Calculated properties

formula & symmetry & case & method & mean outward relaxation of the nearest neighbours around the defect [Å] & greatest distance moved by any host atom [Å] \\
\hline
TaNbAsP & Imm2 & neutral antisite As on the Ta sublattice (AsTa), 36-atom simulation cell & PBEsol & 0.039 & 0.165 \\
perovskite-type rubidium niobate & Amm2 & neutral Rb vacancy defect (VRb), 30-atom simulation cell & r²SCAN & 0.007 & 0.089 \\